Computed values

Q: What does r²SCAN+rVV10 give for amorphous As15Ge12Se63Te10 (remark: a learned potential made the glass)?
A: The mass per unit volume is 4.39 g/cm³.

Q: What does r²SCAN+rVV10 give for amorphous Al78Hf22 oxide (remark: a learned potential made the glass)?
A: The mass per unit volume is 4.89 g/cm³.

Q: What does r²SCAN+rVV10 give for amorphous In54Sn30Zn16 oxide (remark: a learned potential made the glass)?
A: The mass per unit volume is 6.61 g/cm³.

Task: estimate the a learned potential result for amorphous Ge₁₆Sb₂₄Se₆₀.
Answer: mass per unit volume 4.751 g/cm³, total atomic number density 32.426 atoms/nm³ and MCN 2.674